Simulation summary

We ran GGA-PBEsol on bromine substituting for oxygen in RuLaBa₂O₆ (R3̄) (1-in-18 replacement) (remark: not the ground state) and found that its substitutional energy is 2.03 eV. When the (001) surface of NiTi2O5 (Cmcm) (14.8 Å film) is calculated with GGA-PBEsol, the surface energy per unit area is 1.31 J/m^2. We ran r²SCAN on phosphorus substituting for bismuth (6-fold site) in bismuth tetroxide (C2/c) (1-in-12 replacement) and found that its lattice parameter along the a axis is 12.23 Å, its b-axis length is 5.001 Å, its unit-cell edge length c is 5.569 Å, its avg. dopant–NN distance (6 neighbors) is 1.754 Å and its change in cell volume per atom is -4.332 %. We ran r2SCAN+D4 on a 2D sheet of Bi₃Sb₃S₂Te₇ (P1) (2-layer-thick film) (remark: doubtful) and found that its electron affinity is 4.17 eV. When Ga₃InP₃Sb (Pm) is calculated with MACE-MPA-0+D3(BJ) (machine-learned potential), the Voigt–Reuss–Hill shear modulus is 31.53 GPa, the polycrystalline Young's modulus (Hill) is 81.89 GPa, the Poisson's ratio (Voigt–Reuss–Hill average) is 0.299, the HV (empirical estimate) is 4.761 GPa, the polycrystalline P-wave velocity is 4.824 km s⁻¹ and the transverse acoustic velocity vT in polycrystalline form is 2.584 km s⁻¹. When the (10-10) surface of CaZnSn (P63mc) (16.0 Å film) is calculated with v2-sregTM, the work function φ is 4.22 eV. We ran MACE-MPA-0 (machine-learned potential) on Cs substituting for Rb in Rb2VCl4Br2 (I4/mmm) (1 in 8) and found that its substitutional energy is -0.15 eV. We ran GGA-PBEsol on a neutral manganese-on-nickel antisite in Ni₄FeMn₅ (P4/m) (30-site supercell, all Δμ = 0 relative to the elemental phases) (remark: doubtful) and found that its formation energy E_f is 0.11 eV. We ran PET-OMat-S (machine-learned potential) on the (0 1 0) surface plane of Fe₂YLaCGe₂ (Cm) (4.0 Å thick) and found that its surface energy per unit area is 1.47 J/m^2. We ran HSE on Al₂CuAg₃ (P4mm) (remark: doubtful: it includes the strain energy of another functional's geometry) and found that its ΔHf is -0.05 eV/atom. We ran r2SCAN+rVV10 on cobalt substituting for vanadium in VNb₄C₂N₃ (P3m1) (1-in-4 replacement) (remark: doubtful) and found that its total spin magnetic moment of the cell is 1.017 Bohr magnetons. As measured, Mo3B2 (P4/mbm) has a = 6, c = 3.1 Å (tetragonal). We ran GGA-PBEsol on Mo₃B₂ (P4/mbm) and found that its lattice parameter along the a axis is 5.986 Å and its unit-cell edge length c is 3.123 Å. We ran WC on Rb₄SeTe (R3̄m) and found that its mean atomic volume is 46.1 Å^3/atom. When the (101̄1) surface plane of SnV (P6/mmm) (7.6 Å thick) is calculated with HISS (remark: doubtful: it includes the strain energy of another functional's geometry), the surface energy per unit area is 1.99 J/m^2. When the (0001) surface plane of Ru₆MoW (P3̄m1) (8.6 Å thick) is calculated with HSEsol, the work function φ is 4.77 eV. We ran HSE on silver substituting for gold (site 4 of 5) in CuAu₁₄Mg (P4/mmm) (1-in-28 replacement) and found that its substitutional energy is 0.08 eV. We ran GGA-PBEsol on the (0 1 0) surface plane of Sn₂Ni₂Sr₂N (C2/m) (10.4 Å thick) and found that its DOS within ~0.2 eV of EF is 0.527 states/eV per atom. We ran r2SCAN+D3(BJ) on Ge3SSe5 (P31m) and found that its Voigt–Reuss–Hill shear modulus is 23.46 GPa, its polycrystalline Young's modulus (Hill) is 58.60 GPa, its elastic constant C11 is 141.6 GPa, its elastic constant C12 is 39.46 GPa, its elastic constant C13 is 12.56 GPa and its elastic constant C33 is 32.34 GPa. When lead substituting for indium in Au₅InSb₂ (P2₁/m) (1-in-4 replacement) is calculated with PET-OMAD-S (machine-learned potential), the substitutional energy is 0.03 eV. We ran DD-RSH-CAM on lead substituting for gallium in GaZn₂NO₂ (Cmc2₁) (1-in-6 replacement) (remark: doubtful) and found that its total spin magnetic moment of the cell is 1 Bohr magnetons. When the (0 1 0) surface plane of WYB₄ (Pbam) (17.4 Å thick) is calculated with HSE, the calculated band gap is 0.00 eV. When Al₆CoGe₂ (P6̄2m) is calculated with GGA-PBEsol (remark: without LO-TO splitting), the highest optical phonon frequency at Γ is 342 cm^-1. We ran r²SCAN on a neutral gallium-on-manganese antisite in GaMnMg₂N₄ (Pmn2₁) (32-atom supercell) and found that its mean radial displacement of the defect's first coordination shell (positive outward) is 0.142 Å and its max. displacement of host atoms is 0.158 Å. When the (1 1 0) surface plane of BiAgF₄ (I4₁md) (10.8 Å thick) is calculated with GGA-PBEsol, the avg. NN distance rNN is 2.203 Å, the slab thickness between the outermost nuclei is 9.435 Å and the shortest interatomic contact is 2.122 Å.